Calculated properties

Compound & System & Functional & net atomic charge of lanthanum from intrinsic atomic orbitals [e] & IAO charge on the glycinate ligand [e] & IAO fragment charge of the hydroxido ligand [e] & Mean IAO charge of the aqua ligands [e] & Maximum hydrogen IAO charge [e] \\
\hline
La(C$_{2}$H$_{4}$NO$_{2}$)(OH)(H$_{2}$O)$_{7}$⁺ (aq) & tricapped trigonal prismatic, singlet, ligand bound by 1 carboxyl O; ligand, in any protonation state: glycinate & ωB97M-V/SMD//B3LYP-D4 with no outer waters & 1.67 & -0.58 & -0.59 & 0.07 & 0.425 \\